First-principles data

## Cs8VAs14O3F (No. 1)
r²SCAN+rVV10 results
shear modulus G: 4 GPa
Young's modulus (Y): 11 GPa

## MnTlAs (No. 129)
DFT (r2SCAN) results
shear modulus G: 9 GPa
Young's modulus (Y): 25 GPa

## ScTa2CoOs4B2 (No. 127)
DFT (r2SCAN) results
shear modulus G: 166 GPa
Young's modulus (Y): 417 GPa

## Li2Si2O5·10H2O (No. 5)
r²SCAN+rVV10 results
shear modulus G: 22 GPa
Young's modulus (Y): 54 GPa

## Ni9Ge (No. 83)
DFT (PBEsol) results
shear modulus G: 89 GPa
Young's modulus (Y): 235 GPa

## PtHf4N3 (No. 194)
DFT (PBEsol) results
shear modulus G: 107.2 GPa
Young's modulus (Y): 280 GPa

## Cs2SrCdI6 (No. 87)
r²SCAN+rVV10 results
shear modulus G: 7 GPa
Young's modulus (Y): 18 GPa

## Mg5MnV2O8 (No. 24)
r²SCAN+U results
shear modulus G: 116 GPa
Young's modulus (Y): 284 GPa

## Na2ZnSn (No. 194)
r²SCAN+rVV10 results
shear modulus G: 24 GPa
Young's modulus (Y): 56 GPa

## CaCu2O3 (No. 65)
r²SCAN+U+rVV10 results
shear modulus G: 53 GPa
Young's modulus (Y): 140 GPa

## cubic Laves phase LaPt2
DFT (r2SCAN) results
shear modulus G: 65 GPa
Young's modulus (Y): 171 GPa

## NaFeCuAsTe (P3m1)
DFT (r2SCAN) results
shear modulus G: 21 GPa
Young's modulus (Y): 53 GPa

## MnRhAl (No. 123)
DFT (r2SCAN) results
shear modulus G: 81 GPa
Young's modulus (Y): 204 GPa

## MnTiO2(OH)2 (No. 43)
r²SCAN+U results
shear modulus G: 65 GPa
Young's modulus (Y): 163 GPa

## Ti2VGa (No. 216)
DFT (r2SCAN) results
shear modulus G: 35 GPa
Young's modulus (Y): 95 GPa

## VW (Pm-3m)
DFT (r2SCAN) results
shear modulus G: 60.8 GPa
Young's modulus (Y): 169 GPa